Calculations on Fe3VTa2 (P63/mmc, hexagonal) with MACE-MPA-0 (machine-learned potential) yield an incompressibility of 200 GPa.

With DFT (r2SCAN), we obtain for Ba5P2OSe (P4/mmm) an incompressibility of 41 GPa.

With PET-OMat-S (machine-learned potential), we obtain for CrHf2 (C2/m, monoclinic) an incompressibility of 128 GPa.

Calculations on PtFe5Mn2 (Imm2, orthorhombic) with MACE-MPA-0 (machine-learned potential) (remark: not the ground state) yield an incompressibility of 126 GPa.

With DFT (PBEsol), we obtain for TlHg2La (Fm-3m, cubic) an incompressibility of 61 GPa.

Calculations on Ta7Co (Pm-3) with SevenNet-0 (machine-learned potential) yield an incompressibility of 205 GPa.

With DFT (PBEsol), we obtain for Sc2MgSiSe6 (R-3, rhombohedral) an incompressibility of 49 GPa.

Calculations on GaCoPdHf (F-43m, cubic) with DFT (r2SCAN) yield an incompressibility of 164 GPa.

With PET-OMat-S (machine-learned potential), we obtain for Cr5MgSe8 (F-43m, cubic) an incompressibility of 67 GPa.

Calculations on Pt4Pd4Mg (I4/mmm, tetragonal) with PET-OMat-S (machine-learned potential) yield an incompressibility of 180 GPa.

Calculations on Fe2CeBaO6 (P4/mmm, tetragonal) with SevenNet-l3i5 (machine-learned potential) yield an incompressibility of 134 GPa.

Calculations on Ag2Ge3 (P63/mmc, hexagonal) with DFT (PBEsol) yield an incompressibility of 84 GPa.

Calculations on Mg2Cd3Se4Te (R3m, rhombohedral) with PET-OMAD-S+D3(BJ) (machine-learned potential) yield an incompressibility of 50 GPa.

With PET-OMAD-S (machine-learned potential), we obtain for AlIn6Sb7 (R3m, rhombohedral) an incompressibility of 44 GPa.

With PET-OMat-S (machine-learned potential), we obtain for Ga2InBSb4 (R3m, rhombohedral) an incompressibility of 48 GPa.

With MACE-MPA-0 (machine-learned potential), we obtain for Al2Co5Zr (R-3m, rhombohedral) an incompressibility of 196 GPa.

With PET-MAD-S 1.6 (machine-learned potential), we obtain for Ti4N3 (Cmmm, orthorhombic) an incompressibility of 213 GPa.

With DFT (PBEsol), we obtain for CoVSi (R-3m, rhombohedral) an incompressibility of 194 GPa.

With PET-OMat-S (machine-learned potential), we obtain for CoV4Se8 (C2/m, monoclinic) an incompressibility of 48 GPa.

With PET-OMat-S (machine-learned potential), we obtain for CrLiS2 (C2/m, monoclinic) an incompressibility of 60 GPa.

Calculations on Cu9FeTi2 (P4/mmm, tetragonal) (lattice parameters set to Ti2FeNi9 values) with EAM (force field) yield an incompressibility of 148 GPa.

With DFT (PBEsol), we obtain for InKFr2Cl6 (Fm-3m, cubic) an incompressibility of 19 GPa.

With hybrid DFT (HSE06), we obtain for Fe4Pt3Ni (Pmmm) an incompressibility of 179 GPa.

Calculations on NbHfBaNaO6 (F-43m, cubic) with SevenNet-0 (machine-learned potential) yield an incompressibility of 168 GPa.